Calculated properties

| formula | symmetry | case | functional | remark | result |
|---|---|---|---|---|---|
| CuIn2Pd8 | - | (100) slab, roughly 13 angstroms thick, using the ordered phase's crystallographic axes | DFT-r2SCAN | - | density of states within about 0.2 eV of the Fermi level 0.525 states/eV per atom |
| BaGdO2(11-20) slab | R-3m, No. 166 | film 7.1 angstroms in thickness | DFT-HSE06 | - | density of states within about 0.2 eV of the Fermi level 0.230 states/eV per atom; spin polarisation near the Fermi level 40.93 %; largest spin moment on one atom 7.015 μB |
| AuBa2Pd3Sn4 | P-4m2, No. 115 | neutral vacancy on the Sn sublattice (site 1 of 3), vs. pure elements, 30 atoms/cell | DFT-PBEsol | - | formation energy 2.10 eV |
| OsAlO4 | P21/c | - | SCAN | - | magnetic moment 0.17 μB per atom |
| Mg3Cd3S5Se | Pm | Ag substituting for Mg (site 3 of 3), 1 in 6 | DFT (LDA) | - | computed widest gap near the Fermi level 1.339 eV; computed gap between filled and empty levels 0.000 eV |
| NbSi8Ta2W | P2/m, No. 10 | Hf-for-Ta substitution (site 2 of 2), 1 out of 8 | r2SCAN+D3(BJ)+SOC | doubtful | density of states within about 0.4 eV of the Fermi level 0.241 states/eV per atom |
| MnPd2Ga | - | (100) film, about 8 Å thick ({110} on the underlying tetragonal axes) | DFT-r2SCAN | - | largest spin moment on one atom 4.497 μB |
| VO2 (vanadium(IV) oxide) | I4/m, No. 87 | (101) facet, film 8.1 angstroms in thickness | DFT (LDA) | - | density of states within about 0.2 eV of the Fermi level 0.432 states/eV per atom; spin polarisation near the Fermi level 81.67 %; largest spin moment on one atom 1.565 μB |
| Pb2HgO2Cl2 | C2/m | (110) surface, 3.7 Å film | DFT (LDA) | - | ionization energy 5.75 eV |
| Ba2Au4AlGe3 | P-4m2 | neutral Ge-on-Au antisite (site 3 of 3), 30-atom cell, from the pure elements | DFT-r2SCAN | - | formation energy 0.48 eV |
| SrN | C2/m | (010) surface, 9.3 Å film | DFT-PBEsol | - | density of states within about 0.2 eV of the Fermi level 0.513 states/eV per atom |
| MgPb4S2Se3 | R3m | (11-20) surface, 4.2 Å film | TASK | doubtful: the cells may differ in a second way, such as a distortion that only some of them made, so their differences needn't come from the stated change | ionization energy 5.17 eV |
| Sr3As2 | P-3m1 | (0001) surface, 13.5 Å film | DFT-r2SCAN | - | electron affinity 1.54 eV |
| BaSi2 (barium silicide) | P6/mmm, No. 191 | neutral Zn in an interstitial position, 36-site supercell | DFT-r2SCAN | - | largest shift of a host atom 0.403 Å |
| ZrNbCN | P3m1 | - | DFT (LDA) | doubtful: it includes the strain energy of another functional's geometry | formation energy -1.29 eV per atom |
| Mn4RhTa | F-43m, No. 216 | Cr-for-Mn substitution, 1 out of 16 | SevenNet-0 (machine-learned potential) | - | substitution energy 0.00 eV |